Calculated properties

ZrBi (space group P213), neutral bismuth vacancy, 32-atom cell, Zr-rich / DFT (PBEsol) / formation energy 2.0 eV
PbGaBO4 (space group Pnma), neutral gallium vacancy, 28-atom cell, from the pure elements / SOGGA (remark: doubtful: it includes the strain energy of another functional's geometry) / formation energy 9.5 eV
BaRuCoO5 (space group C2/c), neutral barium vacancy, 32-atom cell, from the pure elements / GAM (remark: doubtful: it includes the strain energy of another functional's geometry) / formation energy 5.8 eV
La2Pd3TiGe4 (space group P-4m2), neutral palladium vacancy (4-fold site), 30-atom cell, from the pure elements / MS1 (remark: doubtful: it includes the strain energy of another functional's geometry) / formation energy 3.0 eV